First-principles data

PbBiVO5 (space group P-1)
functional: r2SCAN
6s orbital population per Pb atom (occupied states): 1.9
mean energy of the filled lead 6s states measured from the valence band edge: -5.15 eV
6p orbital population per Pb atom (occupied states): 0.8
mean energy of the filled lead 6p states measured from the valence band edge: -3.14 eV
6s orbital population per Bi atom (occupied states): 1.7
mean energy of the filled bismuth 6s states measured from the valence band edge: -8.05 eV